Simulation summary

[r²SCAN with HSE06 band edges] CaSiN2 (space group Pbca, No. 61), hydrogen at an interstitial site: trap level Et − Ev (+/-) = 2.80 eV, trap depth Ec − Et (+/-) = 1.95 eV
[r²SCAN+rVV10] Ba2Bi2O2Se3 (space group C2/m), (20-1) surface, ending in Se over Bi: surface formation energy = 0.4 J/m2
[DFT-r2SCAN] BeS0.631Se0.369 (space group F-43m), random alloy: enthalpy of formation = -1.1 eV/atom
[r²SCAN+rVV10] La3TiBi5 (space group P63/mcm, No. 193), (10-10) facet, terminated by La over Bi: vertical relaxation of surface lanthanum (negative towards the centre of the slab) = -0.28 Å
[r²SCAN+rVV10] GeSb (space group P-3m1): 1L electron affinity = 4.31 eV, out-of-plane distance between a layer's outermost nuclei = 4.89 Å, lattice strain on going from bulk to free-standing monolayer = -2.5 %, bulk layer spacing d = 7.38 Å, shortest distance between atoms in adjacent layers = 3.52 Å
[r²SCAN+rVV10] BaMg2Se3 (space group Immm, No. 71), (010) facet, terminated by BaMg2Se3 over BaMg2Se3: surface formation energy = 0.5 J/m2
[DFT-r2SCAN] CuGaAl4Se8 (space group P-42m), (101) surface, ending in 2 Se over 2 Al: occupied surface-state energy relative to the VBM = 0.18 eV, mean of the two principal surface stresses (tension positive) = 0.2 N/m
[r²SCAN+rVV10 with HSE06 band edges] InGeSe (space group R-3m), Cl on Se's site: trap level Et − Ev (+/0) = 0.74 eV, trap depth Ec − Et (+/0) = 0.01 eV
[DFT-r2SCAN] monoclinic HfO2 (space group P21/c, No. 14), complex of nitrogen substituting for oxygen and barium substituting for hafnium (remark: Ba_Hf–N_O(+4) may not be converged; the host may rearrange around Ba_Hf–N_O(+3); the host may rearrange around Ba_Hf–N_O(+4)): trap level Et − Ev (4+/3+) = -0.40 eV
[r²SCAN+rVV10 with HSE06 band edges] RbYS2 (space group R-3m, No. 166), sulfur self-interstitial: unpaired electron count at charge +2 = 0.00, unpaired electron count at charge +1 = 1, unpaired electron count at charge 0 = 0.00, unpaired electron count at charge -2 = 0.00
[DFT-HSE06] AgSiF5 (space group C2/c, No. 15), (110) facet, terminated by Ag over F, from the bulk band edges: EA = 3.4 eV
[DFT-r2SCAN] BaAl2Sb2O7 (space group R32, No. 155): calculated spin-orbit-corrected direct band-gap energy = 4.00 eV
[DFT-r2SCAN] hexagonal La2O3 (space group P-3m1), Sr on La's site next to a vacancy of O: ΔE relative to the closest pair (lowest found, q = +1, d = 3.68 Å) = 0.28 eV, ΔE relative to the closest pair (lowest found, q = +1, d = 4.59 Å) = 0.20 eV, ΔE relative to the closest pair (lowest found, q = +1, d = 4.64 Å) = 0.19 eV, ΔE relative to the closest pair (lowest found, q = +1, d = 5.39 Å) = 0.16 eV
[r²SCAN+rVV10 with HSE06 band edges] SrYAuSe3 (space group Pnma, No. 62), selenium vacancy defect, direct coordinates 0.24 0.25 0.34, Wyckoff symbol 4c (remark: further charges may be stable): no-phonon line energy for hole trapping by the defect in charge state -2 = 1.62 eV, Franck-Condon shift dFC for capture of a hole by a center of charge -2 = 0.40 eV, average vibrational quantum for hole capture by a center of charge -2 = 18 meV, Huang–Rhys factor S (lower bound, hole capture, q = -2) = 23.0, classical energy barrier for hole capture by multiphonon emission at charge -2 = 0.92 eV, emission peak energy for radiative hole capture in charge state -2 = 1.22 eV
[r²SCAN+rVV10 with HSE06 band edges] KLaTe2 (space group R-3m, No. 166), antimony substituting for tellurium, at the chemical potential limit most favorable to the defect: formation energy at the VBM for charge state +3 = 0.57 eV, formation energy at the VBM for charge state 0 = 0.98 eV, formation energy at the VBM for charge state -1 = 2.00 eV
[DFT-r2SCAN] Sr3Ru2O7 (space group Ccce, No. 68), (001) facet, terminated by 2 O over Sr3Ru2O3: vertical relaxation of surface oxygen (negative towards the centre of the slab) = -0.12 Å